BCl₂* → BCl* + Cl* on Mo(110) precovered with 23.2 B/nm², 1.12 nm² cell by RPBE//rev-vdW-DF2 → activation energy (Ea) relative to the adsorbed reactant state 0.28 eV, ETS − E(separately adsorbed products) 1.13 eV, transition-state energy relative to that on the clean surface, both referenced to the gas phase 0.62 eV
cleavage of chlorine from surface-bound SiBrCl₂, with SiBrCl and Cl both staying adsorbed, on C54-TiSi₂(111) terminated by silicon by r²SCAN+rVV10//rev-vdW-DF2 (remark: the same calculation in rev-vdW-DF2 missed its lab check) → activation energy (Ea) relative to the adsorbed reactant state 0.23 eV
surface reaction SiIOCH(CH₂N(CH₃)₂)(CH₃)(ads) → SiOCH(CH₂N(CH₃)₂)(CH₃)(ads) + I(ads) on NiSi(111) (Ni/Si termination) by optB88-vdW//rev-vdW-DF2 (remark: the same calculation in rev-vdW-DF2 missed its lab check) → activation energy (Ea) relative to the adsorbed reactant state 0.04 eV
dissociation of adsorbed N₂ into 2 adsorbed N atoms on Ru(101̄5) by optB88-vdW//rev-vdW-DF2 (remark: the same calculation in rev-vdW-DF2 missed its lab check) → activation energy (Ea) relative to the adsorbed reactant state 0.56 eV, transition-state level on the energy profile, with the gas-phase reactant as zero -0.34 eV
the reaction Rh(CH2CHCH2)(CH2CCH2)* → Rh(CH2CHCH2)* + CH2CCH2* on Si-terminated MnP-type RhSi(011) (axes b < a < c) by r²SCAN+rVV10//rev-vdW-DF2 (remark: the same calculation in rev-vdW-DF2 missed its lab check) → activation energy (Ea) relative to the adsorbed reactant state 0.91 eV
the reaction CH3Cl* → CH3* + Cl* on Si-terminated CoSi2(111) by optB88-vdW//rev-vdW-DF2 (remark: the same calculation in rev-vdW-DF2 missed its lab check) → activation energy (Ea) relative to the adsorbed reactant state 1.00 eV, transition-state level on the energy profile, with the gas-phase reactant as zero 0.66 eV
the reaction CCCCC* → CCC* + C2* on Ir(211) by r²SCAN+rVV10//rev-vdW-DF2 (remark: the same calculation in rev-vdW-DF2 missed its lab check) → activation energy (Ea) relative to the adsorbed reactant state 1.11 eV
Sc(CH₃CH(CH₂)CH₃)I2* → ScI₂* + CH₃CH(CH₂)CH₃* on the Al/Sc-terminated Al₃Sc(111) surface by optB88-vdW//rev-vdW-DF2 (remark: the same calculation in rev-vdW-DF2 missed its lab check; the saddle is mainly another motion than the bond's breaking) → activation energy (Ea) relative to the adsorbed reactant state 0.69 eV
reaction Al(C2H5)2(EtCp)* → Al(C2H5)2* + (EtCp)* on Al/Ni-terminated NiAl(110) by r²SCAN+rVV10//rev-vdW-DF2 (remark: the same calculation in rev-vdW-DF2 missed its lab check; a bond is so stretched that an adsorbate may be little more than its pieces; only an estimate, as no saddle converged) → activation energy (Ea) relative to the adsorbed reactant state 0.43 eV
the reaction SiH2N(CH3)2* → SiHN(CH3)2* + H* on Si-terminated Mo3Si(110) by r²SCAN+rVV10//rev-vdW-DF2 (remark: the same calculation in rev-vdW-DF2 missed its lab check; the top lies below the separated reactants or products) → activation energy (Ea) relative to the adsorbed reactant state 0.31 eV
NH₂(a) → NH(a) + H(a) on the Rh(111) facet by optB88-vdW//rev-vdW-DF2 (remark: the same calculation in rev-vdW-DF2 missed its lab check) → activation energy (Ea) relative to the adsorbed reactant state 0.98 eV
H atom transfer from adsorbed Nb(CH₃)₂ to the Si-terminated NbSi₂(101̄2) surface, leaving Nb(CH₂)(CH₃)* by r²SCAN+rVV10//rev-vdW-DF2 (remark: the same calculation in rev-vdW-DF2 missed its lab check; a bond is so stretched that an adsorbate may be little more than its pieces) → activation energy (Ea) relative to the adsorbed reactant state 0.95 eV